Computed values

monoclinic Hf₂PbSiO₈ (P2, #3) was studied in DFT-LDA (remark: doubtful: it includes the strain energy of another functional's geometry), where its formation energy equals -2.87 eV per atom. perovskite MgCNi₃ was studied in DFT (PBE), where its formation energy equals -0.17 eV per atom. HfGeCSi (P3m1) was studied in PET-OMAD-S (machine-learned potential), where its formation energy equals -0.09 eV per atom. orthorhombic CuFeSi₂ (Pmn2₁, #31) was studied in PET-OMat-S (machine-learned potential) (remark: doubtful: it relaxed to a cell whose proportions differ from the given one's by over 8%), where its formation energy equals -0.16 eV per atom. Within PBE+D3(BJ), monoclinic ordered W₀.₅Mo₀.₅Se₀.₅Te₁.₅ (Pm, #6) is found to have a formation energy of -0.22 eV per atom. Within PBE+D3(BJ), hexagonal ordered WS₁.₅Se₀.₅ (P-6m2, #187) is found to have a formation energy of -0.84 eV per atom. orthorhombic Zr₂HfPb₃O₉ (Cmmm, #65) was studied in DFT (PBE), where its formation energy equals -2.49 eV per atom. Within DFT (PBE), hexagonal ordered Sc₀.₅Al₀.₅N (P-6m2, #187) (remark: doubtful: it includes the strain energy of another functional's geometry) is found to have a formation energy of -1.39 eV per atom. Within DFT (PBE), CrIr3Si4 (R3) (remark: doubtful: it includes the strain energy of another functional's geometry) is found to have a formation energy of -0.45 eV per atom. Within DFT (PBEsol), tetragonal ZnPt₅Si (P4/mmm, #123) (remark: doubtful: it includes the strain energy of another functional's geometry) is found to have a formation energy of -0.45 eV per atom. orthorhombic In₃Ag₅Sb₄ (Pmm2, #25) was studied in MACE-MPA-0 (machine-learned potential), where its formation energy equals 0.06 eV per atom. tetragonal ordered SnCd₀.₅Zn₀.₅O₂ (P4/mmm, #123) was studied in revTPSS (remark: doubtful: it includes the strain energy of another functional's geometry), where its formation energy equals -0.91 eV per atom. AgNiSn2 (P-3m1) was studied in SevenNet-0 (machine-learned potential), where its formation energy equals -0.13 eV per atom. orthorhombic CrTaN₂ (Imm2, #44) was studied in optB88-vdW, where its formation energy equals -1.19 eV per atom. orthorhombic NbTiSe₄ (Cmmm, #65) was studied in DFT (PBE), where its formation energy equals -0.86 eV per atom. Within vdW-DF, orthorhombic CoSBr (Pmmn, #59) is found to have a formation energy of -0.60 eV per atom. Within SevenNet-l3i5 (machine-learned potential), rhombohedral VTaCN (R3m, #160) is found to have a formation energy of -0.79 eV per atom. beta-ZnNi (Pm-3m, #221) was studied in DFT (PBE), where its formation energy equals -0.24 eV per atom. rhombohedral Cr₂Te₃ (R-3, #148) was studied in r2SCAN meta-GGA (remark: doubtful: it includes the strain energy of another functional's geometry), where its formation energy equals -0.33 eV per atom. Within DFT (PBE), Pb2TiSnO6 (Pmm2) is found to have a formation energy of -1.85 eV per atom. Within DFT-LDA, rhombohedral LiAsNF (R3m, #160) (remark: doubtful: it includes the strain energy of another functional's geometry) is found to have a formation energy of -1.31 eV per atom. trigonal ordered Mg₀.₂₅Cd₀.₅Zn₀.₂₅S (P3m1, #156) was studied in DFT (PBE) (remark: doubtful: it includes the strain energy of another functional's geometry), where its formation energy equals -0.87 eV per atom. Within rev-vdW-DF2, tetragonal MnPb₂N₂ (I4/mmm, #139) is found to have a formation energy of 0.51 eV per atom. Within PET-OMat-S (machine-learned potential), Sc2AlInN4 (Fmmm) is found to have a formation energy of -1.11 eV per atom. Within DFT (PBE), Sn4O7Te (Pmm2) (remark: doubtful: it includes the strain energy of another functional's geometry) is found to have a formation energy of -1.28 eV per atom. Within DFT (PBE), trigonal Na₂BaS₂ (P-3m1, #164) is found to have a formation energy of -1.49 eV per atom. orthorhombic SnSi₅ (Imm2, #44) was studied in PET-OMat-S (machine-learned potential), where its formation energy equals 0.07 eV per atom. Within PET-OMat-S (machine-learned potential), WTiSe2Te2 (P3m1) (remark: doubtful: it includes the strain energy of another functional's geometry) is found to have a formation energy of -0.53 eV per atom. Within SCAN, Cu3Ni (Pm-3m) (remark: doubtful: it includes the strain energy of another functional's geometry) is found to have a formation energy of 0.04 eV per atom. orthorhombic ZnCd₂S₂Se (Imm2, #44) was studied in PET-OMAD-S (machine-learned potential), where its formation energy equals -0.65 eV per atom. rhombohedral ordered Mg₀.₅Cd₀.₅SnO₃ (R3, #146) was studied in PBE+D3(BJ) (remark: doubtful: it includes the strain energy of another functional's geometry), where its formation energy equals -1.79 eV per atom. rhombohedral Co₃Rh (R-3m, #166) was studied in PET-OMat-S (machine-learned potential), where its formation energy equals 0.07 eV per atom.